Calculated properties

Task: estimate the GGA-PBE result for ScAl3N4 [Cm] (+2% biaxial strain in the (100) plane, other dimensions held).
Answer: conduction-band effective mass 0.29 m_e

Q: What does r²SCAN give for SnPb2SeTe2 [P-3m1]?
A: The conduction-band effective mass is 0.14 m_e.

Q: What does GGA-PBEsol give for Ca2TiSnO6 [Pmm2] (remark: doubtful)?
A: The conduction-band effective mass is 0.65 m_e.

Task: estimate the rVV10 result for MgCdPb2O4 [I4mm] (remark: doubtful: the gap is so narrow that the bands may be inverted).
Answer: conduction-band effective mass 0.31 m_e

Task: estimate the GLLB-SC result for ordered Mo0.5W0.5O3 [P4mm] (uniaxial strain ∥ [110]: -3.6%, transverse dimensions constant) (remark: doubtful: the cells may differ in a second way, such as a distortion that only some of them made, so their differences needn't come from the stated change).
Answer: conduction-band effective mass 0.38 m_e

Q: What does GGA-PBE give for 21R-SiC (+1.2% isotropic strain within the (0001) plane)?
A: The conduction-band effective mass is 0.44 m_e.
Experiment gives unstrained SiC (α, wurtzite, P63mc) an electron mass of 0.6 m_e.

Task: estimate the WC result for ordered Hf0.5Ti0.5O2 [P2_1/c].
Answer: conduction-band effective mass 0.95 m_e

Q: What does LDA give for Sc2GaAlS6 [R3]?
A: The conduction-band effective mass is 0.98 m_e.

Q: What does GGA-PBE give for Sc2GaAlO6 [P-6m2] (+0.8% uniaxial strain parallel to [0001])?
A: The conduction-band effective mass is 0.56 m_e.

Q: What does GGA-PBE give for LaY3O6 [R3] (-1.2% biaxial strain in the (0001) plane)?
A: The conduction-band effective mass is 0.56 m_e.

Task: estimate the GGA-PBEsol result for Sr2BiTaO6 [Pmm2] (external pressure of 6 GPa) (remark: doubtful).
Answer: conduction-band effective mass 1.31 m_e

Task: estimate the GGA-PBEsol result for β-Ge3N4 [P63/m].
Answer: conduction-band effective mass 0.25 m_e

Task: estimate the r²SCAN result for WMo3S6Se2 [Pm] (remark: doubtful).
Answer: conduction-band effective mass 0.66 m_e

Task: estimate the GGA-PBE result for CsLiPb2Cl6 [P4/mmm] (external pressure of 4.5 GPa).
Answer: conduction-band effective mass 0.42 m_e

Q: What does GGA-PBEsol give for In2GaAlO6 [Cm]?
A: The conduction-band effective mass is 0.21 m_e.

Task: estimate the GGA-PBEsol result for Li2PdS2 [Immm].
Answer: conduction-band effective mass 0.38 m_e